| Formula | Space group | Case | Functional | Remark | Result |
|---|---|---|---|---|---|
| substitutional fluorine impurity (F_O) in amorphous In-Ga-Zn-O of composition In:Ga:Zn = 3:1:1 | - | at an O site originally bonded to Zn at 1.96 Å, Zn at 2.06 Å, In at 2.08 Å, Zn at 2.14 Å | r2SCAN | a learned potential made the glass; not checked against measurements; one site in one model | reaction energy for filling the oxygen vacancy with ½F2 (charge state 0 → +1, Fermi level at the CBM, negative if favorable) -4.71 eV; reaction energy for filling the oxygen vacancy with ½F2 (charge state +2 → +1, Fermi level at the CBM, negative if favorable) -4.37 eV |
| diamond cubic Si | - | germanium–vacancy pair (Ge_{Si}–V_{Si}), charge +1, spin 1/2, about Cs symmetry, nucleus: Si with 4 Si at 2.35 to 2.36 Å, 3.84 Å from the atom with the most spin | r²SCAN on HSE06 geometries | sensitive to the k-mesh; the isotropic part lacks core polarization | Si-29 contact hyperfine constant -30.3 MHz; axial component b of the ²⁹Si hyperfine tensor (A∥ = a + 2b) -4.84 MHz |
| Au_4 on clean Ti-terminated TiN(111) | - | unreacted with the surface | PBEsol | the same calculation in r2SCAN+rVV10 missed its lab check; the slab's magnetism may be an artefact | energy of the heaped or upright form less the flat-lying form 1.51 eV |
| gaseous Ti(OH)⁺ | - | triplet, cation of: hydroxotitanium | ωB97X-D3(BJ) | - | zero-point vibrational energy 0.308 eV |
| 6-cation-layer free-standing (10-10) slab of hexagonal wurtzite GaN (P63mc) | - | 2×1 cell, with 1 H2O taken up on each face per 33 Å² cell | r²SCAN+rVV10 | not checked against measurements | mean cation–N bond length for 3-coordinate N at the surface 1.88 Å; average Bader charge of 3-fold coordinated surface N -1.59 e; mean cation–N bond length for 4-coordinate N at the surface 1.97 Å; average Bader charge of 4-fold coordinated surface N -1.60 e; mean bond distance from surface NH2 to its 2 neighbouring cations 2.10 Å; Bader group charge averaged over surface NH2 species with 2-fold cation coordination -0.52 e |
| non-crystalline In–Ga–Zn oxide with [In]:[Ga]:[Zn] = 2:2:1 | - | O atom (bonded to 3 In and 1 Ga at 1.84 to 2.57 Å), defect-free, quenched sample 1 | r2SCAN | such values missed their lab check; a learned potential made the glass | NQCC C_Q for ¹⁷O 4.07 MHz; EFG asymmetry parameter η 0.24 |
| amorphous InGaZnO4 of low density (5.24 g/cm³) | - | O atom (bonded to 1 In and 3 Zn; to 1 In and 2 Zn without the defect; 3.33 Å from the defect) at an O vacancy holding two H (charge +2; as one H on metal and a hydroxyl; the missing O was bonded to 2 In and 2 Zn; nearest metals Zn at 1.9 Å, Zn at 2.0 Å, In at 2.3 Å, In at 2.7 Å and Ga at 3.5 Å) | LAK on r²SCAN geometries | such values missed their lab check; a learned potential made the glass | NQCC C_Q for ¹⁷O 1.97 MHz |
| gas-phase reaction Ti(NMe2)3(OEt) → Ti(NMe2)3 + OEt | - | - | PBE0-D3(BJ) | not checked against measurements | bond dissociation enthalpy (BDE) at 298 K 417.3 kJ/mol; ΔS of reaction at T = 298 K and p = 1 bar 181 J/(mol K) |
| HCl on the bare tungsten (110) surface | - | coverage 0.88 per nm², intact | vdW-DF2 | the same calculation in r2SCAN+rVV10 missed its lab check; at best metastable, as a reacted form is lower in r2SCAN+rVV10 | electronic adsorption energy ΔE_ads, exothermic negative -0.17 eV |
| gas-phase reaction V(NMe2)4 + NH3 → V(NH2)(NMe2)3 + HNMe2 | - | - | r²SCAN-D4//PBE0-D3(BJ) | not checked against measurements | ΔH_298K for the reaction 20.3 kJ/mol |
| Cl at the Ir(111)‖3C-SiC(111) coincidence interface, SiC being Si-terminated | - | one solute atom per 0.77 nm², matched at 4:3 surface cells, rotated by 30°, SiC strained by 1.9% and 1.9% | r2SCAN | not checked against measurements; an idealized interface, with no sites tried inside the SiC; the conductor would break within itself first; includes a transfer of charge that parted faces wouldn't have | fracture-surface segregation energy of a solute from a substitutional site in bulk Ir to the SiC fracture surface, negative if bound -7.83 eV |
| wurtzite Al0.67Sc0.33N with 6.25% Ca on the cation sublattice compensated by V_N on 2.08% of N sites | - | stress-free, one quasi-random Al29Sc16Ca3N47 cell, uniform polarization reversal through the layered hexagonal structure | r²SCAN+rVV10 | not checked against measurements | polarization switching barrier 71.8 meV per formula unit; end-point energy difference of the switching path (final minus initial) at fixed dopant arrangement 25.2 meV per formula unit; spontaneous polarization P_s (half the switched charge along c) 93.5 μC cm⁻² |
| bimolecular surface reaction of AlH3Cl and MoOCl3 adsorbates to MoHOCl3 and AlH2Cl adsorbates on the (110) face of molybdenum | - | - | RPBE//rev-vdW-DF2 | this method puts whole depositions too far uphill; a bond is so stretched that an adsorbate may be little more than its pieces | reaction energy relative to isolated adsorbed species, without coadsorbate interactions -0.23 eV |
| the gas-phase dissociative electron attachment e⁻ + SnMe3(dmp) → SnMe3 + dmp⁻ | - | dmp: 3-dimethylaminopropyl | PBE0-D3(BJ)//ωB97X-D3(BJ) | not checked against measurements | thermodynamic energy threshold E_thr at 0 K 2.91 eV |
| Al3Os2 | I4/mmm, No. 139 | - | RPBE + Boltzmann transport | the same calculation in r2SCAN missed its lab check | phonon-limited electron mean free path at 295 K along the a axis, calculated as ρλ divided by the phonon-limited resistivity 10.6 nm; c-axis electron mean free path at 295 K, ρλ/ρ_ph 8.32 nm; current-weighted electron mean free path along the a axis at 295 K 12.5 nm; current-weighted electron mean free path along the c axis at 295 K 8.32 nm |
| amorphous In-Ga-Zn oxide (In:Ga:Zn = 4:2:3) | - | O atom (bonded to 2 In and 2 Zn at 1.93 to 2.38 Å), defect-free, quenched sample 1 | HSE06 on r²SCAN geometries | such values missed their lab check; a learned potential made the glass | NQCC C_Q for ¹⁷O 2.15 MHz |
| Dy-doped polar orthorhombic HfO2 (Pca2₁) with Dy on 12.5% of cation sites and charge-compensating vacancies on 3.12% of O sites | - | stress-free, one quasi-random Hf28Dy4O62 cell, single domain, axis 1 the long one and 3 along the polarization as counted from fluorite | LDA | not checked against measurements | piezoelectric modulus e33 -0.82 C m⁻²; piezoelectric modulus e31 0.22 C m⁻²; piezoelectric modulus e32 -0.99 C m⁻²; piezoelectric modulus e15 0.33 C m⁻²; piezoelectric modulus e24 0.79 C m⁻² |
| polar orthorhombic (Pca21) Hf0.5Zr0.5O2 with Mn on 3.12% of the cation sites and compensating vacancies on 1.56% of the O sites | - | stress-free, one quasi-random Zr16Hf15MnO63 cell | r2SCAN | not checked against measurements | a 5.261 Å; unit-cell parameter b 5.050 Å; cell length c 5.091 Å |
| non-crystalline In–Ga–Zn oxide with [In]:[Ga]:[Zn] = 5:1:6 | - | Zn atom (bonded to 4 O; 3.82 Å from the defect) at an O vacancy (charge +2; the missing O was bonded to 2 In and 2 Zn; nearest metals Zn at 2.3 Å, In at 2.4 Å, Zn at 2.5 Å, In at 2.6 Å and Zn at 3.0 Å) | LAK on r²SCAN geometries | such values missed their lab check; a learned potential made the glass | ⁶⁷Zn quadrupolar coupling constant C_Q 13.3 MHz |
| gas-phase reaction CaCp2 → CaCp + Cp | - | - | r²SCAN-D4//PBE0-D3(BJ) | not checked against measurements | bond dissociation enthalpy (BDE) at 298 K 382.3 kJ/mol |
| Cu | Fm-3m, No. 225 | solute W on the (111) surface, unreconstructed, with the A step (close-packed, with a square microfacet), on the vicinal (557) surface with terraces 12.4 Å wide, one W per 7.6 Å of step, with W as an adatom on the terrace | RPBE on rescaled PBEsol geometries | - | W magnetic moment 2.7 μB |
| Zr vacancy on Al-terminated L12 Al3Zr(110) | - | ideal cut, lowest-energy termination | PBEsol | the same calculation in r2SCAN missed its lab check on pure metals' adatoms; a lower path may exist | energy barrier to migration parallel to [001] 2.71 eV; sum of formation and migration energies for diffusion along [001], stoichiometric composition at 300 °C 4.17 eV |
| a 5-atom In cluster on bare α-Al2O3(0001) | - | unreacted with the surface | rev-vdW-DF2 | the same calculation in r2SCAN+rVV10 missed its lab check; the flat form isn't level | energy of the heaped or upright form less the flat-lying form 0.61 eV |
| ring-C6 adsorbed on Si-terminated tetragonal MoSi2(112) | - | ring-C6: a ring of bare carbon atoms | RPBE//rev-vdW-DF2 | the same calculation in rev-vdW-DF2 missed its lab check; a pose that displaces a surface atom is lower | ΔE_form (ref. CH4(g) and H2(g)) 13.84 eV |